Calculated properties

GGA-PBE predicts that TlHg3O2F3 (space group Cm) has a ρ of 8.15 g cm⁻³, a formation energy with respect to competing phases of -3 meV atom⁻¹ and a cohesive energy of 2.37 eV per atom.
r2SCAN+rVV10 predicts that Hf2 Te6 Th1 (space group R-3, No. 148) has a ρ of 7.37 g cm⁻³ and a cohesive energy of 4.94 eV per atom.
r²SCAN gives Br1 I1 Sr1 (space group Pnma, No. 62) a ρ of 4.81 g cm⁻³, a formation energy with respect to competing phases of -8 meV atom⁻¹ and a cohesive energy of 3.66 eV per atom.
GGA-PBE predicts that AuScO2 (space group P63/mmc) has a ρ of 8.05 g cm⁻³ and a cohesive energy of 5.57 eV per atom.
r2SCAN+rVV10 gives Li1 Mn2 P2 Rb1 (space group P4mm, No. 99) a ρ of 3.38 g cm⁻³, a formation energy with respect to competing phases of 34 meV atom⁻¹ and a cohesive energy of 3.42 eV per atom.
r2SCAN+rVV10 predicts that rock-salt LiBr (space group Fm-3m, No. 225) has a ρ of 3.59 g cm⁻³, a formation energy with respect to competing phases of -927 meV atom⁻¹ and a cohesive energy of 3.29 eV per atom. When it is measured, the density is 3464 kg/m³, or 3.464 g/cm³ (298 K) and the cohesive energy is 3.23 eV per atom (NaCl type).
r²SCAN gives VAl (space group Cmmm) (no spin) a ρ of 4.61 g cm⁻³, a cohesive energy of 4.41 eV per atom and a total DOS at the Fermi energy of 0.53 per eV per atom.
r2SCAN+rVV10 predicts that Ca1 Cu1 N1 (space group P4/mmm, No. 123) has a ρ of 4.30 g cm⁻³, a formation energy with respect to competing phases of 90 meV atom⁻¹, a cohesive energy of 4.31 eV per atom and a total DOS at the Fermi energy of 0.16 per eV per atom.
r²SCAN gives Gd2 Mn1 Te4 (space group Fd-3m, No. 227) a ρ of 5.94 g cm⁻³, a formation energy with respect to competing phases of 22 meV atom⁻¹ and a cohesive energy of 4.24 eV per atom.
r2SCAN+U gives Cl6 K2 Mn1 Pd1 (space group P2_1/c, No. 14) a ρ of 3.05 g cm⁻³.
r²SCAN predicts that K4Mn7As6 (space group C2) has a ρ of 4.10 g cm⁻³, a formation energy with respect to competing phases of 65 meV atom⁻¹ and a cohesive energy of 3.11 eV per atom.
r²SCAN predicts that Mn1 Rh5 Sc2 Ti2 (space group R-3m, No. 166) has a ρ of 8.16 g cm⁻³, a formation energy with respect to competing phases of 19 meV atom⁻¹, a cohesive energy of 5.66 eV per atom and a total DOS at the Fermi energy of 0.54 per eV per atom.